Calculations on Co2FeAs3 in Pnma, orthorhombic with r²SCAN yield an atomic volume of 13 Å^3/atom.

With RPBE, we obtain for ZnPt2Ti (112) in I4/mmm, tetragonal (remark: on (112), next to Pt and Ti) a RPBE energy of H2 fragments coadsorbed on neighboring sites of -0.15 eV.

Calculations on Rh2SrAs2 (001) in I4/mmm, tetragonal (alternative slab cut) with r²SCAN yield a surface energy of 0.7 J/m².

With PBEsol, we obtain for Li7RuBi in P3m1 a B0 of 32 GPa.